A neutral Pt vacancy in RhPtCu2 (space group P4/mmm) (32-atom cell, from the pure elements) was studied in PET-OMat-S (machine-learned potential), where its formation energy E_f equals 1.48 eV.

Within DFT-r2SCAN, a neutral K vacancy (site 2 of 2) in K4Hf5O12 (space group P-3m1) (42-atom cell, from the pure elements) is found to have a formation energy E_f of 4.85 eV.

A neutral B monovacancy in B2CPu (space group R-3m) (supercell size: 24 atoms, reference: pure elements) was studied in MACE-MPA-0 (machine-learned potential), where its formation energy E_f equals 2.61 eV.

Within r2SCAN+rVV10, a neutral O monovacancy (next to 1 Al and 1 Zr) in Al2O9Sr3Zr (space group P-3m1) (supercell size: 45 atoms, reference: pure elements) is found to have a formation energy E_f of 0.16 eV.

Within DFT-r2SCAN, a neutral Ag-on-Pt antisite defect in AgCaPt4 (space group F-43m) (supercell size: 24 atoms, reference: pure elements) is found to have a formation energy E_f of 0.88 eV.

A neutral Cu-on-Mg antisite defect in CuKMgS2 (space group P2/c) (supercell size: 40 atoms, reference: pure elements) was studied in DFT-r2SCAN, where its formation energy E_f equals 2.96 eV.

A neutral S monovacancy (site 3 of 3) in GaNi2S3 (space group Cc) (supercell size: 36 atoms, reference: pure elements) was studied in DFT-r2SCAN, where its formation energy E_f equals 2.87 eV.

A neutral Sr monovacancy in Ga2Mg6Sr (space group P4/mmm) (supercell size: 36 atoms, reference: pure elements) was studied in PET-OMat-S (machine-learned potential), where its formation energy E_f equals 2.72 eV.

Within revTPSS, a neutral Si monovacancy (site 1 of 5) in ordered Si0.5Sn0.5 (space group Imm2) (supercell of 30 atoms, under tin-rich conditions) (remark: doubtful: it includes the strain energy of another functional's geometry) is found to have a formation energy E_f of 1.80 eV.

Within rev-vdW-DF2, a neutral Au-on-Ga antisite defect in AuGaSc (space group P-6m2) (supercell size: 36 atoms, reference: pure elements) (remark: doubtful: it includes the strain energy of another functional's geometry) is found to have a formation energy E_f of 0.30 eV.

A neutral Cd monovacancy in As2CdSi (space group P-4m2) (supercell size: 32 atoms, reference: pure elements) was studied in DFT-HSE06 (remark: doubtful: it includes the strain energy of another functional's geometry), where its formation energy E_f equals 1.31 eV.

Within optB88-vdW, a neutral Al monovacancy (site 1 of 5) in Ag5Al7 (space group Pm) (supercell of 24 atoms, under aluminum-rich conditions) (remark: doubtful: it includes the strain energy of another functional's geometry) is found to have a formation energy E_f of 0.35 eV.